DFT results

At the HSE level, interstitial H near the a-Al₂O₃/a-InGa₃Zn₂O₈ interface (on the a-InGa₃Zn₂O₈ side, 0.6 Å from interface 1, bonds: 1 O at charge +1, 1 Zn at charge -1) (remark: one site in one model; one charge is only metastable; this method missed its lab check) shows a (+1/0) charge transition level above the VBM of amorphous InGa₃Zn₂O₈ of 5.46 eV, an E_CBM(a-InGa₃Zn₂O₈) − ε(+1/0) of -2.60 eV, a (+1/0) charge transition level above the VBM of amorphous Al₂O₃ of 5.20 eV and an E_CBM(a-Al₂O₃) − ε(+1/0) of 0.23 eV.

At the r²SCAN level, oxygen vacancy (V_O) close to the interface between amorphous HfO₂ and amorphous InGa₃Zn₂O₈ (site with 2 Ga and 1 In neighbors in amorphous InGa₃Zn₂O₈, 5.0 Å away from interface 2) (remark: one site in one model; a metastable level in HSE06; the glass itself may hold the carrier; includes a wider rearrangement of the stack; the same calculation in HSE06 missed its lab check) shows a (+1/0) charge transition level above the VBM of amorphous InGa₃Zn₂O₈ of 1.11 eV.